First-principles data

Task: estimate the r²SCAN+SOC result for CaLaAu4 (space group Imm2).
Answer: computed E$_{g}$ 0.0 eV

Q: What does DFT-PBEsol give for rhombohedral In$_{3}$P$_{2}$ (space group R$\bar{3}$m, No. 166)?
A: The lowest optical phonon frequency at Γ (imaginary shown as negative) is 67.83 1/cm.

Q: What does PBEsol+D3 give for trigonal Pb$_{2}$CdI$_{6}$ (space group P$\bar{3}$1m, No. 162) (at a pressure of 3 GPa)?
A: The computed direct band gap is 2.114 eV.

Q: What does DFT-HSE06 give for rhombohedral Ta$_{2}$Mn$_{3}$Be (space group R$\bar{3}$m, No. 166)?
A: The N(E) within ~0.2 eV of E$_{F}$ is 0.602 states/eV per atom, the G$_{Hill}$ is 82.45 GPa, the aggregate Young's modulus Y (VRH) is 223.7 GPa, the elastic stiffness c11 is 398.1 GPa, the elastic stiffness c12 is 246.8 GPa and the elastic stiffness c13 is 166.4 GPa.

Task: estimate the DFT-HSE06 result for tetragonal Sc$_{2}$PN (space group P4/mmm, No. 123) (at a pressure of 3 GPa).
Answer: N(E) within ~0.2 eV of E$_{F}$ 0.039 states/eV per atom

Q: What does DFT-HSE06 give for ZnPbHg2SeTe3 (space group Pmm2) (on the lattice of ZnCdHg2SeTe3)?
A: The computed E$_{g}$ is 0.4 eV.

Task: estimate the M06-SX result for NaKInGaF6 (space group F-43m) (+4.5% shear strain between [001] and [110]).
Answer: computed direct band gap 5.489 eV, ΔE vs. the undeformed cell 1.913 meV per atom and shear stress 0.937 GPa

Q: What does DFT-HSE06 give for tetragonal LaNiO$_{2}$ (space group P4/mmm, No. 123) ((100) in-plane biaxial strain of -2%) (remark: doubtful)?
A: The atomic volume is 13 Å3/atom.

Task: estimate the DFT-r2SCAN result for monoclinic InAl$_{2}$NSb$_{2}$ (space group Cm, No. 8) (same cell size and shape as InGa$_{2}$NSb$_{2}$) (remark: without LO-TO splitting).
Answer: maximum zone-center phonon frequency (no LO-TO splitting) 643 1/cm

Task: estimate the PET-MAD-S 1.6 (machine-learned potential) result for rhombohedral ordered Ba$_{0.5}$Sr$_{0.5}$Te (space group R3m, No. 160).
Answer: K$_{0}$ 32 GPa

Task: estimate the GW (G0W0@HSE06) result for cinnabar (HgS) (space group P3$_{2}$21, No. 154) (+1.5% [0001] uniaxial strain, lateral dimensions fixed).
Answer: computed direct band gap 2.741 eV
Experiment gives unstrained HgS (cinnabar (alpha), P3121) a band gap of 2.1 eV (direct).

Q: What does PET-OMat-S (machine-learned potential) give for monoclinic CaAs$_{2}$ (space group P2$_{1}$/m, No. 11)?
A: The formation energy is -0.7 eV atom⁻¹.